{"formula": "bare WC(0001), ending in W", "case": "recoil ejection of W from the surface, T = 0 K, cell area A = 0.88 nm², E_recoil = 13.21 eV, outward and ⊥ surface, outermost W bound to 3 substrate C atoms, single trajectory", "xc": "r²SCAN molecular dynamics", "rise of the W (at 15.29 fs) [Å]": 0.55, "rise of the W (at 30.88 fs) [Å]": 1.02, "rise of the W (at 49.08 fs) [Å]": 1.50, "rise of the W (at 72.47 fs) [Å]": 2.04, "rise of the W (at 98.46 fs) [Å]": 2.55, "rise of the W (at 129.66 fs) [Å]": 3.02}